First-principles data

Calculations on the (11-20) surface of Mg13ZnSe14 (P3m1) with r2SCAN+rVV10 yield a surface energy σ of 0.9 J m⁻². Calculations on the (061) surface of CaPb5 (Cmmm) with r²SCAN yield a surface energy σ of 0.4 J m⁻². Calculations on the (10-1) surface of Cs6Ti2O7 (P21/c) with r²SCAN yield a surface energy σ of 0.3 J m⁻². Calculations on the (11-20) surface of Pb2FeOsO6 (R3) with r²SCAN yield a surface energy σ of 0.8 J m⁻². Calculations on the (110) surface of BiRu2O7 (I212121) with r²SCAN yield a surface energy σ of 0.2 J m⁻². With r²SCAN, we obtain for intermetallic CoZn₃ (101̄0) (P6₃/mmc) a surface energy σ of 1.1 J m⁻². With r2SCAN+rVV10, we obtain for Na1 P1 S2 Sc2 (011̄2) (P3̄m1) a surface energy σ of 0.7 J m⁻². With r2SCAN+rVV10, we obtain for Cu3 In6 Si1 Te13 Tl1 (0 1 1̄) (P1) (remark: may be polar) a surface energy σ of 0.4 J m⁻². With r²SCAN, we obtain for the (103) surface of Sc2TiPt6Al3 (I4/mmm) a surface energy σ of 1.5 J m⁻². With r²SCAN, we obtain for Ag1 As3 Si2 (1 0 0) (Cmc2₁) a surface energy σ of 0.5 J m⁻². Calculations on intermetallic MgAl₃ (101̄4) (R3̄m) with GGA-PBEsol yield a surface energy σ of 0.8 J m⁻². With r²SCAN, we obtain for the (102) surface of Ba4La4AlTi7O21N3 (P1) a surface energy σ of 1.1 J m⁻². Calculations on intermetallic CaAu₂ (1 1 2) (Imma) with GGA-PBEsol yield a surface energy σ of 0.9 J m⁻². Calculations on intermetallic LaPd₂Hg₃ (101̄0) (P6/mmm) with r²SCAN yield a surface energy σ of 0.6 J m⁻². With r²SCAN, we obtain for intermetallic KAg₃Au₂ (202̄1) (P6/mmm) a surface energy σ of 0.7 J m⁻². With r²SCAN, we obtain for the (0001) surface of BaHf(BO3)2 (R-3) (remark: may be polar) a surface energy σ of 1.9 J m⁻². Calculations on the (321) surface of Mg4B6O12S (I-43m) with r²SCAN (remark: may be polar) yield a surface energy σ of 1.4 J m⁻². Calculations on a (1 0 0) slab of HfTa₃C₄ (hafnium tantalum carbide) (Pm3̄m) with r²SCAN yield a surface energy σ of 1.7 J m⁻². With r²SCAN, we obtain for a (0001) slab of ZnPt₃O₇ (zinc platinum oxide) (R3̄) a surface energy σ of 0.2 J m⁻². With r²SCAN, we obtain for intermetallic Ir₂Sn₃ (0001) (P3̄m1) a surface energy σ of 0.7 J m⁻². With r²SCAN, we obtain for ordered Ti₂NbGa₀.₅Al₀.₅H (0 0 1) (C2) a surface energy σ of 2.1 J m⁻². Calculations on ordered ZnTe₀.₅S₀.₅ (1 0 0) (Pna2₁) with r²SCAN yield a surface energy σ of 0.3 J m⁻². With r2SCAN+rVV10, we obtain for ordered Na₀.₅Li₀.₅SnBr₁.₅Cl₁.₅ (022̄1) (R3) a surface energy σ of 0.2 J m⁻². Calculations on intermetallic Sc₂TcCo (1 0 0) (Fm3̄m) with r2SCAN+rVV10 yield a surface energy σ of 1.8 J m⁻². Calculations on the (012) surface of Ba2ZrF8 (Pnma) with r2SCAN+rVV10 yield a surface energy σ of 0.7 J m⁻². With GGA-PBEsol, we obtain for intermetallic Ac₂MgIn (1 1 1) (Fm3̄m) a surface energy σ of 0.8 J m⁻². With r²SCAN, we obtain for a (112̄3) slab of ZrTa₄N₆ (zirconium tantalum nitride) (P6₃22) a surface energy σ of 2.5 J m⁻². With r²SCAN, we obtain for a (0001) slab of Pb₄La₄Ti₇O₂₄ (lead lanthanum titanium oxide) (P3) a surface energy σ of 0.9 J m⁻². Calculations on nitrogen(III) fluoride (1 1 1) (Fd3̄) with r2SCAN+rVV10 yield a surface energy σ of 0.0 J m⁻². Calculations on a (1 1 0) slab of CsCu₃S₃ (cesium copper sulfide) (Pm3̄n) with r²SCAN yield a surface energy σ of 0.4 J m⁻². Calculations on aluminium antimonide (2 1 0) with r²SCAN yield a surface energy σ of 0.9 J m⁻². With r²SCAN, we obtain for the (11-20) surface of WReSi2 (P-6m2) a surface energy σ of 2.6 J m⁻².